Computed values

single ruthenium adatom on Ta(110) whose surface layer is a quarter Zr by r2SCAN+rVV10 (remark: the slab's magnetism may be an artefact; the added element's arrangement is assumed) -> nearest-neighbor Ta distance at the lowest-energy site 2.43 Å, adatom height at the lowest-energy site, relative to the outermost atom of the clean surface 1.38 Å, Bader charge at the most stable site -1.12 e, abs(ms) of the adatom from Hirshfeld partitioning, lowest-energy adsorption site 0.00 Bohr magnetons
single Cu adatom on a single pseudomorphic layer of Ta on Mo(110) by r2SCAN+rVV10 (remark: the added element's arrangement is assumed) -> nearest-neighbour distance to Ta at the saddle point for the most facile hop 2.52 Å, saddle-point height over the outermost atom of the clean surface, lowest-energy hopping path 2.07 Å, Bader charge at the saddle point of the lowest-barrier hop -0.36 e, absolute Hirshfeld spin moment of the adatom at the saddle point of the easiest hop 0.00 Bohr magnetons
isolated Cu_ad on θ-TaN(0001) (clean, Ta termination) by rev-vdW-DF2 -> nearest-neighbour distance to Ta at the saddle point for the most facile hop 2.52 Å, saddle-point height over the outermost atom of the clean surface, lowest-energy hopping path 2.01 Å, Bader charge at the saddle point of the lowest-barrier hop -0.35 e, absolute Hirshfeld spin moment of the adatom at the saddle point of the easiest hop 0.00 Bohr magnetons